Compound, Symmetry, System, Functional, Result
HfSi₆W₂, "C2/m, no. 12", -, PET-OMat-S (machine-learned potential), lowest zone-centre optic mode frequency (negative when imaginary) 113.4 cm^-1
HP3-silicon disulfide, -, -4.5% uniaxial strain parallel to [100], r²SCAN, lowest zone-centre optic mode frequency (negative when imaginary) 125.1 cm^-1
ZrTiO₄ (zirconium titanate), "P2/c, no. 13", -, PBEsol, lowest zone-centre optic mode frequency (negative when imaginary) 107.2 cm^-1
C₂MoSi, "P3m1, no. 156", (10-10) plane strained biaxially by +2%, PBEsol, lowest zone-centre optic mode frequency (negative when imaginary) 154.7 cm^-1
silver iodide-IV, -, -, optB88-vdW, lowest zone-centre optic mode frequency (negative when imaginary) 27.20 cm^-1
B₂InN₆Sc₃, "C2, no. 5", -, PET-MAD-S 1.6 (machine-learned potential), lowest zone-centre optic mode frequency (negative when imaginary) -107.7 cm^-1
cubic Hf3N4, I-43d, -, MACE-MPA-0 (machine-learned potential), lowest zone-centre optic mode frequency (negative when imaginary) 92.36 cm^-1
HgMgO₈W₂, "P2, no. 3", -, PET-OMat-S (machine-learned potential), lowest zone-centre optic mode frequency (negative when imaginary) 78.71 cm^-1
Ti (titanium), "P6/mmm, no. 191", pressure: 4 GPa, MEAM (force field), lowest zone-centre optic mode frequency (negative when imaginary) 68.85 cm^-1
N₂NbTa, "P-6m2, no. 187", -, PET-OMAD-S (machine-learned potential), lowest zone-centre optic mode frequency (negative when imaginary) 162.3 cm^-1
Ge₃Si, "P-6m2, no. 187", -, Tersoff (force field), lowest zone-centre optic mode frequency (negative when imaginary) 76.30 cm^-1
Al₃GaN₄, "Pm-3m, no. 221", (001) plane strained biaxially by +0.75%, PBEsol, lowest zone-centre optic mode frequency (negative when imaginary) 218.2 cm^-1; one-third of the trace of the high-frequency dielectric tensor 5.836; directionally averaged long-wavelength refractive index 2.416
Nb2CN, Pmm2, "+2% biaxial strain in the (100) plane, other dimensions held", PBE, lowest zone-centre optic mode frequency (negative when imaginary) 169.0 cm^-1
ZnO, F-43m, -1.5% biaxial strain in the (110) plane, Tersoff (force field), lowest zone-centre optic mode frequency (negative when imaginary) 636.1 cm^-1
Ga₂SeTe, "R3m, no. 160", pressure: 2 GPa, PBE+D3(BJ), lowest zone-centre optic mode frequency (negative when imaginary) 51.16 cm^-1
W3MoO12, P4, -1% biaxial strain in the (001) plane, PBE, lowest zone-centre optic mode frequency (negative when imaginary) -196.1 cm^-1
InN₂Y, "I4₁/amd, no. 141", -, SevenNet-l3i5 (machine-learned potential), lowest zone-centre optic mode frequency (negative when imaginary) 122.1 cm^-1
InO₃Sc, "P6₃/mmc, no. 194", pressure: 3 GPa, PET-OMAD-S+D3(BJ) (machine-learned potential), lowest zone-centre optic mode frequency (negative when imaginary) 70.19 cm^-1
Ge₂HfTi, "P2₁/m, no. 11", -, PET-MAD-S 1.6 (machine-learned potential), lowest zone-centre optic mode frequency (negative when imaginary) 81.53 cm^-1
TaNbAl4, P2, -, PET-MAD-S 1.6 (machine-learned potential), lowest zone-centre optic mode frequency (negative when imaginary) 49.74 cm^-1
Cr₃GaO, "Pm-3m, no. 221", pressure: 10 GPa, SevenNet-l3i5 (machine-learned potential), lowest zone-centre optic mode frequency (negative when imaginary) -294.2 cm^-1
SiGe7, P-43m, -2% biaxial strain in the (110) plane, Tersoff (force field), lowest zone-centre optic mode frequency (negative when imaginary) 155.3 cm^-1
CdHgTe₂, "P3m1, no. 156", -, PET-OMAD-S (machine-learned potential), lowest zone-centre optic mode frequency (negative when imaginary) 19.24 cm^-1
CdI₂ (cadmium iodide), -, atomically thin sheet, PBEsol, lowest zone-centre optic mode frequency (negative when imaginary) 51.83 cm^-1
α-cristobalite silica, -, +2% uniaxial strain parallel to [001], non-SCC DFTB (tight binding), lowest zone-centre optic mode frequency (negative when imaginary) 13.13 cm^-1
WC-type molybdenum mononitride, -, +2% uniaxial strain parallel to [1-100], r²SCAN, lowest zone-centre optic mode frequency (negative when imaginary) 477.7 cm^-1
InGaAlAs3, P3m1, on the lattice of InGaAlP3, PBEsol, lowest zone-centre optic mode frequency (negative when imaginary) 31.26 cm^-1
HCoS2, Cmcm, -, PET-OMat-S (machine-learned potential), lowest zone-centre optic mode frequency (negative when imaginary) -821.8 cm^-1
ClFLi₂, "P4/mmm, no. 123", -, PBE, lowest zone-centre optic mode frequency (negative when imaginary) -257.5 cm^-1; one-third of the trace of the high-frequency dielectric tensor 2.536; directionally averaged long-wavelength refractive index 1.593; birefringence n_∥ − n_⊥ relative to the optic axis -0.035
CSnTi₂ MAX phase, -, (0001) plane strained biaxially by +0.8%, PBEsol, lowest zone-centre optic mode frequency (negative when imaginary) 70.46 cm^-1
C₂Co₃Mg₂Ni₃, "P4mm, no. 99", -, PET-OMat-S (machine-learned potential), lowest zone-centre optic mode frequency (negative when imaginary) 111.5 cm^-1
HfMoO4, P21/c, -, SevenNet-0 (machine-learned potential), lowest zone-centre optic mode frequency (negative when imaginary) 85.13 cm^-1